{"formula": "Ni3PtSi4", "sg": "P21", "case": "+3% uniaxial strain parallel to [001]", "xc": "GGA-PBE", "V/N [Å3/atom]": 13.1}
{"formula": "SrSiSb2", "sg": "P3m1", "xc": "GGA-PBEsol", "ρ [g cm⁻³]": 4.534, "mean nearest-neighbor separation [Å]": 2.738, "lattice parameter a [Å]": 4.021, "cell length c [Å]": 9.397, "mean bond length between the Sr site and its 4 nearest neighbours [Å]": 3.289}
{"formula": "La2AuAl3Si3", "sg": "Amm2", "case": "at 1 GPa", "xc": "GGA-PBEsol", "lattice parameter a [Å]": 4.098, "unit-cell edge length b [Å]": 3.980, "cell length c [Å]": 23.27, "ρ [g cm⁻³]": 5.599, "mean nearest-neighbor separation [Å]": 2.608, "first-shell ⟨d⟩ at the Al site [Å]": 2.724}
{"formula": "ZnSn2O3", "case": "2D slab, ε_biax = +4% in plane", "xc": "HSE03", "calculated band-gap energy [eV]": 2.85}